{"compound": "OW16", "space_group": "P-4m2", "system": "spin-unpolarized", "method": "r²SCAN", "atomic volume [Å³ per atom]": 16}
{"compound": "AlCuTe4Zn2", "space_group": "I-42m", "system": "Mn(Al) defect", "method": "the study of a defect (r2SCAN, against HSE06's band edges)", "mid-gap defect formation energy in the most favourable chemical-potential limit [eV]": -0.29}
{"compound": "ordered Ga0.25Al1.75O3", "space_group": "R-3", "system": "Co(Ga) defect", "method": "r2SCAN, against HSE06's band edges", "E_C − E_D [eV]": 5.81, "acceptor energy level E_A measured from the top of the valence band [eV]": 3.84, "deepest defect level measured from the nearest band edge [eV]": 3.56}
{"compound": "ZrRh2Cd", "space_group": "Fm-3m", "method": "r²SCAN", "K_0 [GPa]": 178}
{"compound": "NbSiSb", "space_group": "P4/nmm", "method": "PBEsol", "atomic volume [Å³ per atom]": 18}
{"compound": "CdInSbTe", "space_group": "R3m", "method": "r2SCAN+rVV10", "flatness of the Wulff construction": 1, "surface energy weighted by Wulff facet area fractions [J m⁻²]": 0.47}
{"compound": "O3SrTi", "space_group": "R-3", "method": "HSE06", "calculated E_g [eV]": 5.4, "observed": "O3SrTi (Pm-3m): band gap 3.2 eV (bulk)"}
{"compound": "Al7CoO32Ru8", "space_group": "P-1", "method": "HSE06", "calculated E_g [eV]": 1.7}
{"compound": "AgInRb", "space_group": "P21/m", "method": "r²SCAN", "atomic volume [Å³ per atom]": 35}
{"compound": "Gd24Ga7AlO48", "space_group": "Cm", "method": "HSE06", "calculated band gap in the presence of spin-orbit coupling [eV]": 5.33}
{"compound": "BeIn16O40Sr15", "space_group": "P1", "method": "r2SCANh", "formation energy from the elements [eV/atom]": -2.3}
{"compound": "Sb2AsS2", "space_group": "C2/m", "method": "HSE06 with spin-orbit coupling", "calculated E_g [eV]": 0.6}